## MnAt$_2$ in C2/m
r2SCAN+D3(BJ) results
volume per atom: 36 Å³/atom

## InAgMgSe$_2$S in P1, P1 chemical order, 50% hetero-pairs
MACE-MPA-0 (machine-learned potential) results
energy relative to the ordered Cm structure: -9.961 meV/atom

## Cr3Ni2 in P4/mmm
MEAM (force field) results
remark: without LO-TO splitting
highest-frequency Γ mode without LO–TO splitting: 311 cm-1

## Sn$_2$CuSrGe in I4mm
DFT-PBEsol results
electronic DOS in a window of about ±0.2 eV centered on the Fermi energy: 0.263 states/eV per atom
Hill shear modulus: 23.61 GPa
aggregate Young's modulus Y (VRH): 62.85 GPa
elastic stiffness constant C$_{11}$: 79.84 GPa
elastic stiffness constant C$_{12}$: 58.36 GPa
elastic stiffness constant C$_{13}$: 45.98 GPa

## CuSbTe$_2$ in Cmmm
DFT-HSE06 results
volume per atom: 25 Å³/atom

## Ti2Co in I4/mmm, +2.4% uniaxial strain along [110]
LDA (VWN) results
net spin moment: 0.0 μB per atom

## SOBr$_2$ in P2$_1$/m
rev-vdW-DF2 results
formation energy per atom: -0.6 eV atom⁻¹

## C$_4$F$_{12}$O$_5$Sb$_2$ in C2/c, at 1 GPa
rVV10 results
theoretical minimum vertical band gap: 3.661 eV

## Ba$_5$As$_2$OSe in P4/mmm
DFT-r2SCAN results
theoretical minimum vertical band gap: 0.945 eV

## V$_2$Ti$_3$ in R-3m
SOGGA11 results
volume per atom: 17 Å³/atom

## Ga$_5$InAg in P4/mmm, under biaxial strain of +2.4% in the (110) plane, other dimensions fixed
DFT (LDA) results
electronic DOS in a window of about ±0.2 eV centered on the Fermi energy: 0.390 states/eV per atom

## MgSiO3 in Pbca, +1.5% shear strain between [010] and [001]
DSH results
theoretical minimum vertical band gap: 8.795 eV
measured: unstrained MgSiO3 (enstatite, Pbca): band gap 8.8 eV (300 K, normal-incidence specular reflectance)

## Pb$_4$SSe$_2$Te in Cmme
MN12-SX results
theoretical band gap: 0.9 eV

## Sn$_2$MoHfS$_8$ in C2/m, (001) plane strained biaxially by +1.6%
PET-OMAD-S (machine-learned potential) results
volume per atom: 23 Å³/atom

## Sn$_2$Nb in Fddd, at 2 GPa
DFT-r2SCAN results
distance from Sn to its farthest first-shell neighbor: 3.634 Å
(V − V$_0$)/V$_0$: -1.822 %

## HfO in P-62m
DFT (LDA) results
volume per atom: 12 Å³/atom

## RbKCdO2 in I4mm, -1.5% biaxial strain in the (001) plane
DFT-r2SCAN results
electron effective mass: 0.72 m₀

## In3Ga4Sb3As4 in R3m, -1% biaxial strain in the (10-10) plane
DFT-PBEsol results
E(ε) − E(0): 2.010 meV/atom
mean in-plane stress (negative in compression): -1.123 GPa

## Al$_6$TaTi in C2/m
DFT-r2SCAN results
⟨d$_{NN}$⟩ (Ta site, 12-fold coordination): 2.819 Å

## Pb2Se3 in R-3c, -1% biaxial strain in the (0001) plane
r2SCAN+rVV10 results
out-of-plane strain ε$_⊥$ for the (0001) orientation: 1.294 %

## Co$_2$Ir$_3$Mo in C2/m
DFT-r2SCAN results
net spin moment: 0.5 μB per atom

## Au$_5$PtCoFe in Pmm2
EAM (force field) results
volume per atom: 15 Å³/atom

## V$_3$TaGe$_8$ in Immm
PET-OMat-S (machine-learned potential) results
Hill shear modulus: 90.16 GPa
aggregate Young's modulus Y (VRH): 222.3 GPa
ν$_{VRH}$: 0.233
speed of sound (longitudinal, polycrystalline): 5.601 km/s
polycrystalline transverse sound velocity: 3.306 km/s
θ$_D$ from elastic constants: 438.8 K

## ordered InAl0.5Ga0.5Se3 in R3m, +1.5% [11-20] uniaxial strain
rev-vdW-DF2 results
electron effective mass: 0.10 m₀